Simulation summary

We ran GGA-PBEsol on Ti2AgIn (space group P4mm, no. 99) and found that its density of states within about 0.2 eV of the Fermi energy is 1.030 states/eV per atom and its ⟨v_F⟩ is 2.507 10⁵ m/s.

We ran r²SCAN on Fe3Co2Ni (space group P4/mmm, no. 123) (biaxial ε_∥ = +3%, (001) plane) and found that its density of states within about 0.2 eV of the Fermi energy is 0.809 states/eV per atom, its spin polarization near the Fermi level is -64.99 % and its maximum spin magnetic moment on a single atom is 3.084 Bohr magnetons.

When HgCaSTe (space group P4/mmm, no. 123) (under 1.5 GPa pressure) is calculated with GGA-PBE (remark: doubtful), the density of states within about 0.2 eV of the Fermi energy is 0.174 states/eV per atom.

When Ru4IrNi3 (space group Fmm2) is calculated with GGA-PBEsol, the density of states within about 0.2 eV of the Fermi energy is 1.253 states/eV per atom.

We ran GGA-PBE on NiCoCu2In2 (space group P-6m2, no. 187) (lattice fixed to that of NiAgCu2In2) and found that its density of states within about 0.2 eV of the Fermi energy is 0.796 states/eV per atom, its spin polarization near the Fermi level is -38.71 % and its maximum spin magnetic moment on a single atom is 0.991 Bohr magnetons.

When Mn4HgPb (space group P-6m2) is calculated with LDA, the density of states within about 0.2 eV of the Fermi energy is 1.020 states/eV per atom, the spin polarization near the Fermi level is 17.72 % and the maximum spin magnetic moment on a single atom is 3.155 Bohr magnetons.

We ran AM05 on TaWNb2P4 (space group Amm2, no. 38) (lattice fixed to that of TaWMo2P4) and found that its density of states within about 0.2 eV of the Fermi energy is 0.289 states/eV per atom.

When Pd3Cu3Si2 (space group Pmmm) is calculated with GGA-PBE, the density of states within about 0.2 eV of the Fermi energy is 0.531 states/eV per atom.

We ran GGA-PBE on white tin (tin) (biaxial ε_∥ = +2%, (001) plane) and found that its density of states within about 0.2 eV of the Fermi energy is 0.525 states/eV per atom, its ⟨v_F⟩ is 12.10 10⁵ m/s and its mean in-plane stress σ_∥ (positive = tensile) is 1.723 GPa.

When MgPtO2 (space group R-3m) is calculated with GGA-PBEsol, the density of states within about 0.2 eV of the Fermi energy is 0.913 states/eV per atom and the ⟨v_F⟩ is 2.631 10⁵ m/s.

We ran GGA-PBE on La2ScRuO6 (space group P4/mmm, no. 123) and found that its density of states within about 0.2 eV of the Fermi energy is 0.285 states/eV per atom, its spin polarization near the Fermi level is -42.09 % and its maximum spin magnetic moment on a single atom is 0.705 Bohr magnetons.

When HfCo (space group Pm-3m, no. 221) (lattice fixed to that of TiCo) is calculated with r²SCAN, the density of states within about 0.2 eV of the Fermi energy is 0.433 states/eV per atom, the ⟨v_F⟩ is 6.387 10⁵ m/s and the maximum spin magnetic moment on a single atom is 1.137 Bohr magnetons.

We ran optB86b-vdW on W2IrAg (space group Pmm2) and found that its density of states within about 0.2 eV of the Fermi energy is 0.661 states/eV per atom and its ⟨v_F⟩ is 3.938 10⁵ m/s.

When hafnium disilicide (space group Fm-3m, no. 225) is calculated with GGA-PBEsol, the density of states within about 0.2 eV of the Fermi energy is 0.754 states/eV per atom, the ⟨v_F⟩ is 5.207 10⁵ m/s and the energy relative to the Fddd phase is 824.4 meV atom⁻¹.

We ran r²SCAN on MoReS2Se2 (space group P-6m2, no. 187) and found that its density of states within about 0.2 eV of the Fermi energy is 0.333 states/eV per atom, its spin polarization near the Fermi level is 64.41 % and its maximum spin magnetic moment on a single atom is 0.744 Bohr magnetons.

When W3Ge2Si4 (space group Cm) (+0.75% biaxial strain in the (100) plane) is calculated with r²SCAN (remark: doubtful), the density of states within about 0.2 eV of the Fermi energy is 0.092 states/eV per atom.